Computed values

Compound & Theory & Result \\
\hline
Sn(110) [I4$_{1}$/amd]/WB$_{2}$(10$\bar{1}$2) [P6$_{3}$/mmc], lattice match 3 & r2SCAN+rVV10 & work of separation W$_{sep}$ 2.03 J/m²; shortest film–substrate distance 2.41 Å; contact potential difference -0.201 eV \\
Sn(110) [I4$_{1}$/amd]/MoSi$_{2}$(001) [I4/mmm], lattice match 3 & r2SCAN+rVV10 & work of separation W$_{sep}$ 1.79 J/m²; shortest film–substrate distance 2.58 Å; contact potential difference -0.0287 eV \\
Au(100) [Fm$\bar{3}$m]/MgAg(100) [Pm$\bar{3}$m] & r2SCAN+rVV10 & work of separation W$_{sep}$ 2.59 J/m²; shortest film–substrate distance 2.61 Å; contact potential difference 1.70 eV \\
Ge(110) [Fd$\bar{3}$m]/B(11$\bar{2}$0) [R$\bar{3}$m] & r2SCAN+rVV10 & work of separation W$_{sep}$ 2.37 J/m²; shortest film–substrate distance 1.99 Å; interfacial dipole 0.463 eV \\
CuZn(110) on Mo2N(001) (anti-anatase structure) & r2SCAN+rVV10 & work of separation W$_{sep}$ 2.77 J/m²; work of adhesion (capped at twice the metal surface energy) 2.77 J/m²; Young's contact angle 44.2 deg; film–substrate separation 2.27 Å \\
NbSb$_{2}$(20$\bar{1}$) [C2/m]/Al(111) [Fm$\bar{3}$m] & r2SCAN+rVV10 & work of separation W$_{sep}$ 1.37 J/m²; shortest film–substrate distance 2.70 Å; contact potential difference 0.688 eV \\
CdTe(100) [F$\bar{4}$3m]/RbAlF$_{4}$(100) [P4/mbm] & r2SCAN+rVV10 & work of separation W$_{sep}$ 0.328 J/m²; shortest film–substrate distance 2.42 Å; interfacial dipole 1.39 eV \\
SnF$_{3}$(110) [Fm$\bar{3}$m]/NdPdBi(110) [F$\bar{4}$3m] & r2SCAN+rVV10 & work of separation W$_{sep}$ 1.71 J/m²; shortest film–substrate distance 2.25 Å; interfacial dipole 1.78 eV \\
LiC(112) [Immm]/InP(110) [F$\bar{4}$3m] & r2SCAN+rVV10 & work of separation W$_{sep}$ 0.936 J/m²; shortest film–substrate distance 2.27 Å; interfacial dipole -1.30 eV \\
Ga$_{2}$AsP(100) [P$\bar{4}$m2] [zincblende (110)]/K$_{2}$Se(111) [Fm$\bar{3}$m], lattice match 3 & r2SCAN+rVV10 & work of separation W$_{sep}$ 0.207 J/m²; shortest film–substrate distance 3.16 Å; interfacial dipole 0.947 eV \\
C(0001) [P6$_{3}$/mmc]/Au(111) [Fm$\bar{3}$m] & r2SCAN+rVV10 & work of separation W$_{sep}$ 0.506 J/m²; shortest film–substrate distance 3.43 Å; contact potential difference -0.752 eV \\
ZrO$_{2}$(001) [P4$_{2}$/nmc]/NaHF$_{2}$(01$\bar{1}$2) [R$\bar{3}$m], lattice match 2 & r2SCAN+rVV10 & work of separation W$_{sep}$ 0.567 J/m²; shortest film–substrate distance 2.20 Å; interfacial dipole 1.68 eV \\